Computed values

Task: estimate the DD-r2SCAN result for the complex formed by a S substitutional and a H interstitial defect in diamond cubic silicon (Fd-3m, No. 227) (net spin 0 μB at charge +1 and 1 μB at charge 0) (remark: depends on the cell's size).
Answer: mass-weighted displacement ΔQ between charge states +1 and 0 0.60 amu^½ Å and peak atomic displacement for the +1/0 charge-state pair 0.03 Å

Q: What does HISS give for interstitial Ta in 4H-SiC (P63mc) (net spin 1 μB at charge 0 and 0 μB at charge -1)?
A: The mass-weighted displacement ΔQ between charge states 0 and -1 is 1.15 amu^½ Å and the peak atomic displacement for the 0/-1 charge-state pair is 0.10 Å.

Q: What does DD-r2SCAN give for Pt substituting for Ga in monoclinic IGZO (InGaZnO4) (P2/m, No. 10) (with its cations ordered, net spin 0 μB at charge +1 and 1 μB at charge 0)?
A: The mass-weighted displacement ΔQ between charge states +1 and 0 is 2.28 amu^½ Å and the peak atomic displacement for the +1/0 charge-state pair is 0.23 Å.

Q: What does r²SCAN give for Si on N's site next to a vacancy of N in β-Si3N4 (P63/m) (on the N site with 3 Si neighbours at a mean 1.74 Å and the N site with 3 Si neighbours at a mean 1.74 Å, net spin 0 μB at charge -2 and 1 μB at charge -3)?
A: The mass-weighted displacement ΔQ between charge states -2 and -3 is 1.54 amu^½ Å and the peak atomic displacement for the -2/-3 charge-state pair is 0.13 Å.

Q: What does HISS give for Cu substituting for Hf in monoclinic hafnium oxide (net spin 1 μB at charge -2 and 0 μB at charge -3)?
A: The mass-weighted displacement ΔQ between charge states -2 and -3 is 2.54 amu^½ Å and the peak atomic displacement for the -2/-3 charge-state pair is 0.25 Å.

Q: What does DD-r2SCAN give for a missing O atom in low quartz (silica) (net spin 1 μB at charge +1 and 0 μB at charge 0, in a metastable form at charge 0) (remark: one charge is never the lowest (negative U))?
A: The mass-weighted displacement ΔQ between charge states +1 and 0 is 2.34 amu^½ Å and the peak atomic displacement for the +1/0 charge-state pair is 0.33 Å.

Task: estimate the DD-r2SCAN result for a Mn substitutional in diamond-cubic germanium (net spin 3 μB at charge 0 and 4 μB at charge -1) (remark: may be a broken-symmetry spin state; depends on the cell's size).
Answer: mass-weighted displacement ΔQ between charge states 0 and -1 1.91 amu^½ Å and peak atomic displacement for the 0/-1 charge-state pair 0.07 Å

Q: What does HSE06 give for an O3≡Si• dangling bond near the SiO2/Si(111) interface (4.8 Å into the amorphous SiO2 from interface 2) (remark: one site in one model; this method missed its lab check)?
A: The mass-weighted displacement ΔQ between charge states +1 and 0 is 3.9 amu^½ Å.

Q: What does HISS give for an Ir interstitial defect in α-gallium nitride (net spin 1 μB at charge 0 and 0 μB at charge -1)?
A: The mass-weighted displacement ΔQ between charge states 0 and -1 is 2.03 amu^½ Å and the peak atomic displacement for the 0/-1 charge-state pair is 0.11 Å.

Task: estimate the HSE06 result for oxygen vacancy near the a-HfO2/a-InGaZnO4 interface (6.4 Å into the amorphous InGaZnO4 from interface 1, at a site bonded to 1 Ga + 2 In + 1 Zn) (remark: one site in one model; one charge is only metastable; the glass itself may hold the carrier; the defect moves or rebonds away from this site; not converged with the cell's size; a lower structure may be missing; this method missed its lab check; includes rebonding).
Answer: mass-weighted displacement ΔQ between charge states +2 and 0 26.5 amu^½ Å

Q: What does HISS give for Te substituting for O in monoclinic zirconia (on the O site with 4 Zr neighbours at a mean 2.21 Å, net spin 1 μB at charge +5 and 0 μB at charge +4, in a metastable form at charge +5) (remark: it has rearranged away from the named sites; one charge is never the lowest (negative U); an unsure charge correction)?
A: The mass-weighted displacement ΔQ between charge states +5 and +4 is 3.27 amu^½ Å and the peak atomic displacement for the +5/+4 charge-state pair is 0.21 Å.

Q: What does HSE06 give for interstitial H near the interfaces of the Hf0.5Zr0.5O2/SiO2 stack on Si(001) (4.8 Å into the amorphous Hf0.5Zr0.5O2 from interface 2, the first interface of SiO2 with Hf0.5Zr0.5O2, bonded to 1 O at charge +1, bonded to 1 Hf + 2 Zr at charge -1) (remark: one site in one model; this method missed its lab check; includes rebonding)?
A: The mass-weighted displacement ΔQ between charge states +1 and -1 is 8.2 amu^½ Å.

Q: What does HSE06 give for interstitial hydrogen near the interface of a HfO2/SiO2 stack on Si0.75Ge0.25(001) strained to the Si lattice (1.6 Å into the amorphous SiO2 from interface 1, the upper (001) face of Si0.75Ge0.25 against SiO2, bonded to 1 O at charge +1, bonded to 1 Si at charge -1) (remark: one site in one model; one charge is only metastable; a lower state of another sort isn't counted; its depth differs with its charge; this method missed its lab check; includes rebonding)?
A: The mass-weighted displacement ΔQ between charge states +1 and 0 is 3.6 amu^½ Å.

Task: estimate the HISS result for P substituting for O in α-alumina (net spin 1 μB at charge +2 and 0 μB at charge +1, in a metastable form at charge +1) (remark: one charge is never the lowest (negative U)).
Answer: mass-weighted displacement ΔQ between charge states +2 and +1 2.29 amu^½ Å and peak atomic displacement for the +2/+1 charge-state pair 0.24 Å

Task: estimate the HSE06 result for H interstitial near the amorphous HfO2/amorphous SiO2 interface (0.8 Å into the amorphous SiO2 from interface 1, bonded to 1 O at charge +1, bonded to 1 Hf at charge -1) (remark: one site in one model; includes a wider rearrangement of the stack; not converged with the cell's size; this method missed its lab check; includes rebonding).
Answer: mass-weighted displacement ΔQ between charge states +1 and -1 22.8 amu^½ Å